Computed values

a 5-atom Ni cluster on Si(111), with one CH3 on each top Si atom, lowest form found, unreacted with the surface; rev-vdW-DF2 (remark: the same calculation in r2SCAN+rVV10 missed its lab check; an atom lies within the surface; the lowest form lies wholly beneath the top layer; a larger cell may hold a lower, longer shape); binding energy per atom against isolated adatoms (positive if bound): 0.29 eV; energy to detach one atom as an isolated adatom: 0.30 eV; energy per atom relative to the bulk metal: 0.52 eV; energy to split into adsorbed clusters of 3 and 2 atoms: 0.85 eV
antipolar orthorhombic (Pbca) ZrO2 with Ga on 6.25% of the cation sites and compensating vacancies on 1.56% of the O sites, clamped to the polar phase's (001) plane at +1% biaxial strain, in its own lowest orientation, one quasi-random Zr30Ga2O63 cell; HSE06 on r²SCAN+rVV10 geometries (remark: not checked against measurements); highest filled level relative to the polar Pca21 film's (aligned at the anions): -0.02 eV; lowest empty level relative to the polar Pca21 film's (aligned at the anions): 0.08 eV
low-cristobalite SiO<sub>2</sub>(101) carrying 4.9 single (Q³) SiOH groups per 100 Å², reaction O-Ga(NMe2)2* + H2O → O-Ga(NMe2)(OH)* + HNMe2 (co-reactant's ligand exchange; following O-H* + Ga(NMe2)3 → O-Ga(NMe2)2* + HNMe2; the grafted Ga is bonded to one O and one OH of the surface), 1.63 nm² surface cell; rev-vdW-DF2//r²SCAN+rVV10 (remark: r2SCAN+rVV10 missed its lab check on barriers; a barrierless path may exist); activation barrier (from the adsorbed state): 0.27 eV; transition-state energy (relative to the separated reactants): -0.62 eV; reverse barrier (from the adsorbed products): 0.66 eV; overall barrier (largest rise from any state to a later one, desorption included): 1.16 eV
encounter complex in the gas-phase protolytic reaction of Ta(CH<sub>3</sub>)<sub>2</sub>(NH<sub>2</sub>)Cl<sub>2</sub> with NH<sub>3</sub> yielding Ta(CH<sub>3</sub>)(NH<sub>2</sub>)<sub>2</sub>Cl<sub>2</sub> and CH<sub>4</sub>, spin singlet; ωB97X-D3(BJ); entropy at 298 K and 1 bar relative to the separated reactants: -162.2 J/(mol K); total Hirshfeld charge on the first reactant's atoms: -0.26 e
(N<sub>2</sub>)_i in amorphous In–Ga–Zn–O (In:Ga:Zn = 3:1:2), mean over sites beside voids; HSE06 (relaxed in HSE06) + transition-state theory with r²SCAN prefactors (remark: a learned potential made the glass; not checked against measurements; a lower hop is often missed; one hop doesn't show how mobile it is); log10 of the lowest-barrier hop's rate per second (charge 0, N2 moves to another place, at 100 °C): -10.5; log10 of the lowest-barrier hop's rate per second (charge 0, N2 moves to another place, at 250 °C): -4.0; log10 of the lowest-barrier hop's rate per second (charge 0, N2 moves to another place, at 400 °C): -0.4
elementary step O<sub>3</sub>* → O<sub>2</sub>* + O* on EtCp-covered Ir(111) (1.2 EtCp nm⁻²), 1.61 nm² surface supercell; RPBE//rev-vdW-DF2 (remark: no saddle, as the path falls straight to the products); energy of the proposed path's top above the separately adsorbed products: 2.00 eV; energy of the proposed path's top relative to the gas-phase reactant: -1.85 eV
β-Si3N4(0001) with 6.0 F and 6.0 NH per nm², ligand transfer F* + HBr → Br* + HF, which hands Br to a top Si atom (originally bonded to 3 N and 1 F), 1.50 nm² cell; r²SCAN+rVV10; Br-Si distance at the transition state (a bond that the reaction forms): 2.64 Å; H-F distance at the transition state (a bond that the reaction forms): 1.03 Å; H-Br distance at the transition state (a bond that the reaction breaks): 1.79 Å; F-Si distance at the transition state (a bond that the reaction breaks): 2.16 Å; lower bound on the transition state's imaginary frequency: 194 cm-1
wurtzite AlN with Mg on 16.7% of the cation sites and Ge on 16.7% of the cation sites, stress-free, one quasi-random Al32Mg8Ge8N48 cell, uniform polarization reversal through the layered hexagonal structure; HSE06 on r²SCAN+rVV10 geometries (remark: not checked against measurements); switching barrier: 252.8 meV per formula unit